Relaxed structures from a DFT study of a recoiling O atom in Si2N2O; sinoite structure, axes c < b < a, bonded to 2 Si, 200-atom cell at 0 K, 61° from pointing at a bonded neighbour, on a line that passes 1.3 Å from the N atom 2.5 Å ahead

They can include metastable forms, forms that only their symmetry keeps from distorting, and reference structures, such as a clean host or a free molecule. Many lattices were held, and may come from another functional. Learned potentials proposed many of the starting structures, and made any amorphous part.

A supercell after a recoil (80 N, 40 O and 80 Si atoms), relaxed in r2SCAN:
200
Lattice="8.8825 -5.4931 9.7056 -13.3237 2.7465 4.8528 0 -10.9861 -9.7056" pbc="T T T"
O -0.012 -9.814 -7.485
Si -1.589 -10.137 -7.223
N -2.528 -7.531 -5.562
N -1.947 -10.278 -5.545
N 1.915 -10.278 -5.534
O -4.461 -9.403 -5.099
O -0.005 -6.68 -5.072
O -0.03 -12.132 -5.045
Si -1.598 -11.79 -4.787
Si 1.538 -11.792 -4.785
Si -6.021 -9.05 -4.804
Si -2.898 -9.043 -4.816
Si -1.572 -6.313 -4.806
N -1.968 -11.645 -3.112
N 1.884 -11.646 -3.105
N -11.365 -8.893 -3.108
N -6.346 -8.9 -3.122
N -2.562 -8.896 -3.133
N 2.464 -8.911 -3.106
N -6.962 -6.167 -3.113
N -1.917 -6.166 -3.122
N -10.82 -6.141 -3.105
O 4.418 -12.524 -2.653
O -4.446 -6.996 -2.667
O -0.019 -4.274 -2.601
O -8.844 -9.778 -2.507
O -0.071 -9.784 -2.519
Si 2.849 -12.874 -2.362
Si -11.762 -7.385 -2.358
Si -5.997 -7.383 -2.371
Si -2.893 -7.376 -2.379
Si -7.292 -4.656 -2.352
Si -1.584 -4.649 -2.36
Si -7.258 -10.128 -2.334
Si -1.659 -10.128 -2.341
Si 1.513 -10.134 -2.344
N 2.455 -13.032 -0.689
N 6.233 -13.031 -0.671
N -6.746 -10.291 -0.691
N -2.167 -10.289 -0.696
N 1.913 -10.283 -0.68
N -6.301 -7.546 -0.683
N -2.605 -7.543 -0.689
N 2.484 -7.538 -0.678
N -10.794 -4.791 -0.657
N -6.944 -4.815 -0.679
N -1.956 -4.812 -0.686
N 1.898 -4.791 -0.67
N -2.508 -2.059 -0.69
O 4.38 -14.941 -0.192
O -0.073 -12.042 -0.212
O 4.42 -9.404 -0.196
O -8.877 -6.679 -0.187
O -0.039 -6.678 -0.202
O -4.455 -3.891 -0.184
O -0.015 -1.129 -0.17
Si 5.941 -14.556 0.064
Si 2.823 -14.55 0.064
Si -1.659 -11.771 0.058
Si 1.516 -11.787 0.062
Si 2.853 -9.054 0.069
Si -5.773 -9.042 0.082
Si -3.141 -9.036 0.073
Si -10.447 -6.319 0.083
Si -7.297 -6.339 0.068
Si -1.613 -6.337 0.067
Si 1.528 -6.311 0.071
Si -11.769 -3.565 0.074
Si -6.026 -3.565 0.073
Si -2.881 -3.568 0.067
Si -1.593 -0.81 0.068
N 2.471 -14.397 1.739
N 6.34 -14.405 1.733
N 1.881 -11.654 1.739
N -6.953 -11.647 1.741
N -1.978 -11.645 1.741
N 6.902 -11.649 1.684
N -6.341 -8.908 1.734
N -2.578 -8.9 1.72
N 2.488 -8.907 1.744
N -6.967 -6.172 1.746
N 1.906 -6.157 1.745
N -6.404 -3.416 1.743
N -2.517 -3.419 1.742
N -6.979 -0.667 1.742
N -1.96 -0.668 1.741
N -1.934 -6.175 1.753
N -11.424 -3.412 1.753
N 2.518 -3.399 1.754
N -10.829 -0.666 1.754
O 4.407 -12.539 2.228
O -0.037 -9.778 2.206
O -4.452 -6.967 2.217
O 4.422 -7.042 2.244
O -8.913 -4.323 2.229
O -4.465 -1.571 2.23
O -4.466 -12.55 2.252
O -0.002 -4.292 2.263
Si -2.898 -12.886 2.501
Si 2.84 -12.882 2.483
Si 5.983 -12.875 2.462
Si -7.335 -10.132 2.476
Si -1.61 -10.122 2.458
Si 1.53 -10.134 2.487
Si -6.001 -7.386 2.503
Si -2.909 -7.394 2.498
Si 2.852 -7.392 2.493
Si -10.483 -4.652 2.499
Si -7.341 -4.657 2.489
Si -1.574 -4.652 2.492
Si 1.572 -4.636 2.502
Si -11.779 -1.895 2.504
Si -6.037 -1.902 2.493
Si -2.894 -1.905 2.491
Si -7.342 0.847 2.495
O -4.74 -9.456 3.601
N 6.949 -10.293 4.147
N -2.525 -13.022 4.175
N 2.492 -13.028 4.161
N -1.905 -10.278 4.157
N 1.895 -10.281 4.166
N -6.377 -7.513 4.176
N -2.536 -7.54 4.185
N 2.494 -7.543 4.17
N 6.349 -7.547 4.169
N -6.984 -4.786 4.167
N -1.955 -4.79 4.167
N 1.964 -4.794 4.173
N -6.394 -2.041 4.17
N -2.536 -2.043 4.169
N 2.479 -2.038 4.177
N -10.837 0.702 4.176
N -6.978 0.704 4.171
O 4.424 -9.418 4.636
O -0.014 -6.636 4.65
O 4.475 -3.785 4.64
O -0.012 -12.165 4.666
O -4.467 -3.905 4.657
O -8.904 -1.159 4.661
Si -6.04 -9.075 4.827
Si -1.572 -11.8 4.923
Si 1.554 -11.801 4.917
Si 2.86 -9.06 4.913
Si 5.994 -9.069 4.905
Si -7.338 -6.299 4.921
Si -1.581 -6.288 4.927
Si 1.563 -6.303 4.919
Si -6.037 -3.558 4.915
Si -2.899 -3.556 4.918
Si 2.888 -3.54 4.924
Si -10.472 -0.812 4.927
Si -7.336 -0.809 4.925
Si -11.765 1.942 4.931
Si -2.728 -9.04 4.977
O -4.34 -9.565 5.082
N -2.409 -8.873 6.634
N 2.519 -8.913 6.594
N 6.347 -8.918 6.586
N -6.962 -6.155 6.592
N 1.91 -6.163 6.597
N 6.935 -6.165 6.595
N -1.942 -6.144 6.603
N -6.395 -3.414 6.592
N -2.533 -3.412 6.594
N 2.512 -3.416 6.598
N -6.963 -0.662 6.598
O 0.026 -9.8 7.108
O -4.444 -7.104 7.061
O 4.428 -7.037 7.105
O -0.014 -4.274 7.086
O -4.465 -1.552 7.084
Si -6.028 -7.415 7.313
Si 2.86 -7.395 7.349
Si 5.996 -7.401 7.344
Si -7.333 -4.648 7.347
Si 1.552 -4.643 7.342
Si -6.03 -1.906 7.343
Si -2.9 -1.9 7.343
Si -1.531 -10.146 7.385
Si -2.872 -7.379 7.365
Si -1.58 -4.631 7.353
Si -10.43 0.861 7.367
N -2.543 -7.531 9.042
N 2.484 -7.547 9.022
N -1.94 -4.791 9.029
N 1.883 -4.797 9.021
N 6.907 -4.793 9.021
N -6.381 -2.062 9.02
N -2.547 -2.058 9.021
O -0.027 -6.674 9.512
O -4.461 -3.935 9.513
Si -1.587 -6.305 9.785
Si 1.54 -6.314 9.771
Si -6.028 -3.574 9.774
Si -2.898 -3.568 9.778
Si -7.261 -0.784 9.766
N -2.535 -3.412 11.453
O -0.027 -4.29 11.953
Si -1.593 -4.643 12.207
Si -6.036 -1.904 12.206

A supercell after a recoil (80 N, 40 O and 80 Si atoms), relaxed in r2SCAN:
200
Lattice="8.8825 -5.4931 9.7056 -13.3237 2.7465 4.8528 0 -10.9861 -9.7056" pbc="T T T"
O -0.004 -9.779 -7.455
Si -1.572 -10.141 -7.217
N -1.94 -10.291 -5.541
N 1.927 -10.299 -5.539
N -2.522 -7.545 -5.548
O -0.027 -12.153 -5.07
O -4.458 -9.421 -5.061
O -0.018 -6.662 -5.032
Si -1.592 -11.811 -4.801
Si 1.536 -11.805 -4.792
Si -6.024 -9.071 -4.806
Si -2.892 -9.058 -4.813
Si -1.586 -6.305 -4.803
N -1.955 -11.666 -3.121
N 1.859 -11.661 -3.108
N -11.419 -8.918 -3.114
N -6.385 -8.921 -3.125
N -2.545 -8.912 -3.13
N 2.464 -8.913 -3.116
N -10.804 -6.183 -3.106
N -6.964 -6.164 -3.124
N -1.969 -6.152 -3.13
O 4.324 -12.654 -2.594
O -8.906 -9.788 -2.584
O -0.043 -9.776 -2.552
O -0.012 -4.327 -2.643
O -4.464 -7.069 -2.535
Si 2.757 -12.927 -2.358
Si -7.336 -10.156 -2.401
Si -1.612 -10.152 -2.395
Si -11.762 -7.399 -2.361
Si -6.046 -7.404 -2.38
Si -2.88 -7.396 -2.383
Si -7.332 -4.64 -2.38
Si -1.586 -4.636 -2.381
Si 1.537 -10.142 -2.349
N 2.423 -13.068 -0.685
N 6.324 -13.046 -0.665
N -6.951 -10.311 -0.709
N -2.029 -10.308 -0.709
N 1.93 -10.291 -0.683
N -6.474 -7.531 -0.716
N -2.452 -7.523 -0.718
N 2.504 -7.547 -0.693
N -10.837 -4.802 -0.697
N -6.967 -4.767 -0.709
N -1.946 -4.759 -0.709
N 1.91 -4.8 -0.695
N -2.546 -2.032 -0.694
O 4.407 -14.905 -0.195
O -0.032 -12.074 -0.173
O 4.45 -9.421 -0.235
O -0.021 -6.63 -0.169
O -4.46 -3.907 -0.214
O -0.024 -1.173 -0.211
O -8.897 -6.624 -0.149
Si 2.836 -14.569 0.062
Si 5.979 -14.56 0.073
Si -1.607 -11.82 0.092
Si 1.555 -11.797 0.075
Si 2.896 -9.063 0.053
Si -10.479 -6.306 0.068
Si 1.562 -6.315 0.06
Si -7.335 -6.234 0.091
Si -1.579 -6.232 0.086
Si -11.77 -3.566 0.058
Si -6.022 -3.546 0.061
Si -2.9 -3.542 0.061
Si -1.59 -0.815 0.061
Si -6.568 -8.939 0.169
Si -2.386 -8.931 0.171
O -4.457 -7.936 1.576
N 2.499 -14.421 1.742
N 6.358 -14.415 1.743
N 1.976 -11.674 1.729
N 6.958 -11.664 1.725
N 2.548 -8.917 1.734
N 1.925 -6.172 1.731
N -6.858 -6.116 1.708
N -2.05 -6.117 1.706
N -11.387 -3.419 1.732
N -6.389 -3.385 1.73
N -2.532 -3.384 1.731
N 2.481 -3.423 1.738
N -10.831 -0.669 1.735
N -6.99 -0.668 1.738
N -1.936 -0.664 1.739
N -6.987 -11.649 1.754
N -1.948 -11.648 1.759
N -6.689 -8.829 1.781
N -2.233 -8.826 1.782
O 4.449 -12.561 2.23
O -4.463 -12.534 2.239
O 0.074 -9.899 2.246
O 4.436 -7.021 2.247
O -8.877 -4.363 2.201
O -0.041 -4.351 2.198
O -4.462 -1.513 2.243
Si -2.895 -12.883 2.501
Si 2.888 -12.913 2.484
Si 6.02 -12.889 2.475
Si -7.426 -10.15 2.541
Si 1.64 -10.167 2.49
Si -1.496 -10.15 2.539
Si 2.873 -7.395 2.488
Si -5.717 -7.214 2.491
Si -3.19 -7.219 2.492
Si -10.45 -4.659 2.483
Si 1.529 -4.665 2.478
Si -7.29 -4.649 2.485
Si -1.627 -4.647 2.484
Si -11.765 -1.91 2.481
Si -6.028 -1.887 2.489
Si -2.896 -1.886 2.49
Si -7.344 0.843 2.489
O -4.452 -6.201 3.001
N -6.359 -7.568 4.136
N -2.551 -7.572 4.138
N -2.528 -13.043 4.174
N 2.513 -13.048 4.16
N -1.913 -10.305 4.188
N 1.961 -10.308 4.167
N 6.938 -10.29 4.15
N 2.489 -7.549 4.159
N 6.365 -7.542 4.151
N -6.977 -4.791 4.166
N -1.942 -4.792 4.167
N 1.892 -4.81 4.153
N 2.475 -2.056 4.168
N -6.4 -2.05 4.159
N -2.53 -2.049 4.162
N -10.837 0.692 4.165
N -6.982 0.691 4.166
O -0.001 -12.176 4.646
O -4.456 -9.472 4.632
O 4.437 -9.396 4.643
O -0.041 -6.681 4.63
O -4.463 -3.857 4.668
O 4.401 -3.881 4.678
O -8.913 -1.172 4.652
Si -1.568 -11.82 4.924
Si 1.565 -11.813 4.903
Si -6.016 -9.056 4.885
Si -2.894 -9.06 4.888
Si 2.872 -9.054 4.912
Si 6.004 -9.052 4.9
Si -7.291 -6.342 4.876
Si -1.624 -6.344 4.88
Si 1.518 -6.328 4.901
Si -6.03 -3.567 4.907
Si -2.895 -3.57 4.908
Si 2.815 -3.576 4.916
Si -10.48 -0.822 4.913
Si -7.343 -0.83 4.904
Si -11.782 1.923 4.915
N -2.543 -8.926 6.581
N 2.504 -8.91 6.583
N 6.358 -8.894 6.578
N -6.974 -6.171 6.573
N -1.953 -6.178 6.574
N 1.881 -6.18 6.581
N 6.929 -6.152 6.587
N -6.385 -3.417 6.587
N -2.546 -3.422 6.591
N 2.414 -3.438 6.575
N -6.979 -0.681 6.583
O -0.018 -9.792 7.077
O -4.458 -7.038 7.091
O 4.415 -7.032 7.073
O -0.051 -4.304 7.107
O -4.465 -1.534 7.115
Si -1.59 -10.144 7.331
Si -6.024 -7.398 7.321
Si -2.894 -7.408 7.325
Si 2.848 -7.391 7.334
Si 5.983 -7.383 7.335
Si -7.324 -4.658 7.325
Si -1.616 -4.67 7.332
Si 1.508 -4.676 7.342
Si -6.033 -1.912 7.339
Si -2.898 -1.916 7.341
Si -10.485 0.834 7.347
N -2.532 -7.551 9.008
N 2.495 -7.532 9.011
N -1.971 -4.806 9.014
N 1.895 -4.81 9.014
N 6.93 -4.795 9.021
N -2.524 -2.053 9.019
N -6.408 -2.046 9.016
O -0.029 -6.668 9.501
O -4.466 -3.888 9.506
Si -1.597 -6.318 9.76
Si 1.537 -6.319 9.768
Si -6.035 -3.562 9.766
Si -2.895 -3.569 9.772
Si -7.351 -0.845 9.796
N -2.536 -3.412 11.446
O -0.026 -4.282 11.948
Si -1.593 -4.648 12.195
Si -6.033 -1.893 12.202
